{"formula": "K3Na3H4F2", "sg": "Cm", "xc": "r²SCAN+D3(BJ)", "mean electronic relative permittivity": 2.428, "long-wavelength refractive index (mean over directions)": 1.558}
{"formula": "orthorhombic C1 N3 Nb2 V2", "sg": "Amm2", "xc": "PBEsol", "remark": "without LO-TO splitting", "highest zone-center phonon [cm⁻¹]": 657}
{"formula": "monoclinic lanthanum telluride (LaTe2)", "sg": "C2/m", "case": "uniaxially strained by +0.75% along [100]", "xc": "PBEsol", "lowest optical phonon at the zone centre (negative if imaginary) [cm⁻¹]": 39.14}
{"formula": "hexagonal hafnium niobium nitride (HfNbN2)", "sg": "P-6m2", "case": "periodic 1/1 multilayer", "xc": "r2SCAN", "volume [Å³ per atom]": 11.1}
{"formula": "K2Ba2AsP", "sg": "P-4m2", "xc": "WC", "remark": "doubtful", "hole mass (harmonic mean over directions) [m_e]": 1.226}
{"formula": "SrCd2N2", "sg": "P-3m1", "xc": "HSE06", "computed band gap [eV]": 0.48}
{"formula": "rhombohedral palladium platinum bromide (PdPtBr6)", "sg": "R-3", "xc": "SOGGA", "remark": "doubtful: a missing or small moment may come from starting with too little spin, or none", "density of states within about 0.2 eV of the Fermi level [states/eV per atom]": 0.698}
{"formula": "rhombohedral Al5 As2 In1 N4", "sg": "R3", "case": "biaxially strained by +1.6% in the (0001) plane", "xc": "r2SCAN", "lattice constant a [Å]": 6.113, "lattice constant c [Å]": 17.96, "density [g/cm³]": 3.906, "mean distance to the nearest neighbour [Å]": 1.999, "shortest distance from N to its first shell of neighbours [Å]": 1.843, "longest distance from N to its first shell of neighbours [Å]": 1.953}
{"formula": "monoclinic intermetallic Fe2CoPt6Ni3", "sg": "C2/m", "xc": "EAM (force field)", "bulk modulus [GPa]": 216}
{"formula": "rhombohedral intermetallic CuAl4", "sg": "R-3m", "xc": "HSE06", "remark": "without LO-TO splitting", "highest zone-center phonon [cm⁻¹]": 314}
{"formula": "hexagonal intermetallic MoPd5", "sg": "P-62m", "xc": "PBEsol", "bulk modulus [GPa]": 230}
{"formula": "monoclinic intermetallic CoAg4Sn", "sg": "C2/m", "xc": "PBEsol", "magnetic moment [μB per atom]": 0.23}